DFT results

ZrZnBa<sub>2</sub>Se<sub>5</sub> (Cmc2<sub>1</sub>)
functional: r2SCAN+rVV10
E<sub>f</sub>: -1.79 eV per atom